Computed values

| Crystal | System | Method | Remark | E(TS) − E(adsorbed state) [eV] | Overall barrier including desorption (largest rise from any state to a later one) [eV] |
|---|---|---|---|---|---|
| α-cristobalite SiO2(101) with 4.9 ≡Si-OH per nm² (one OH per surface Si bearing it) | etch step (*O)3Si(OH) + HF(g) + NH3(g) → (*O)3SiF + H2O(g) + NH3(g) (HF replacing OH, with NH3 as the proton's relay), lateral cell area of 1.63 nm² | HSE06-D3(BJ)//r2SCAN+rVV10 | r2SCAN+rVV10 missed its lab check on barriers; a higher saddle may lie on the way; other bonds change too; the saddle covers only a later part of the step | 1.19 | 1.44 |